Computed values

formula; system; theory; remark; result
reaction Rh(CH2CHCH2)(CO)2* → Rh(CO)2* + CH2CHCH2* on Si-terminated MnP-type RhSi(011) (axes b < a < c) precovered with 12.6 H per nm²; A = 1.58 nm²; harmonic transition-state theory on optB88-vdW//rev-vdW-DF2; "the same calculation in rev-vdW-DF2 missed its lab check on clean surfaces' barriers; the surface itself rearranges; the layer rearranges into a higher form than its reference, and a lower one may exist; only an estimate, as no saddle converged; may be too fast, as any rise to the separated fragments isn't counted"; log10(reaction probability per collision from the gas) at 300 °C, site blocking by the layer ignored 0.0
lone Zn adatom on Cl/Si(111) with every first-layer Si atom bearing one Cl; -; transition-state theory on HSE06//r2SCAN+rVV10; "the same calculation in r2SCAN+rVV10 missed its lab check on barriers; a barrier under about 0.01 eV isn't resolved; the prefactor is assumed, and may be tenfold off; only a scale, as the barrier is under 3 kT"; "hopping rate per path in the easiest direction at 25 °C 4.6e+12 s⁻¹; hopping rate per path in the easiest direction at 100 °C 6.1e+12 s⁻¹; hopping rate per path in the easiest direction at 250 °C 9.1e+12 s⁻¹; hopping rate per path in the easiest direction at 400 °C 1.2e+13 s⁻¹"
adsorbate-free W (110) facet; "surface W atom (bonded to 10 W, and to Si of the adsorbate; level with the adsorbate-free surface's top heavy atom) beside intact adsorbed SiH2Cl2, θ = 0.88 nm⁻²"; PBEsol ΔSCF on r2SCAN+rVV10 geometries; "its lab check passed, but had no case like this; at best metastable, as a reacted form is lower"; "W 4f7/2 core-level binding energy relative to E_F (calibrated against one experimental peak) 31.22 eV; W 4f7/2 BE shift from the substrate signal -0.17 eV"
adsorbate-free bixbyite Y2O3(111); "etch step *OH + *OH → *O + H2O(g) (H2O forming from OH and a neighbouring OH; once the site has reacted with 2 HBr), in-plane cell area of 1.94 nm²"; r2SCAN+rVV10; "not checked against measurements; a better way to the gas may need less"; desorption energy of the gas-phase product 1.42 eV